DFT results

| compound | space group | method | g(E$_F$) [per eV per atom] |
|---|---|---|---|
| RbCeCu2P2 | P-3m1 | DFT (r2SCAN) | 0.28 |
| rhombohedral Sr$_2$NiGa | R3m | r²SCAN+rVV10 | 0.88 |
| TiNi9Sn2 | P4/mmm | DFT (r2SCAN) | 0.39 |
| tetragonal Ba$_2$ScPt$_4$Ga$_3$ | P$\bar{4}$m2 | DFT (r2SCAN) | 0.58 |
| trigonal La$_2$Zn$_2$InGa | P3m1 | DFT (r2SCAN) | 0.095 |
| tetragonal YZn$_2$In$_2$ | I4/mmm | DFT (r2SCAN) | 0.20 |
| monoclinic Hf$_8$C$_2$N$_3$ | C2/m | DFT (r2SCAN) | 0.37 |
| tetragonal HfTiNi$_2$Cu$_2$Al$_2$ | P$\bar{4}$m2 | DFT (r2SCAN) | 0.44 |
| orthorhombic Mg$_2$Ga$_6$Sn | Imm2 | DFT (r2SCAN) | 0.32 |
| tetragonal Ca$_2$Pd$_5$Bi | I4mm | DFT (r2SCAN) | 0.54 |
| TaMnNi2 | P4/mmm | DFT (r2SCAN) | 0.40 |
| La4GeTeSe2 | P2/m | r²SCAN+rVV10 | 0.40 |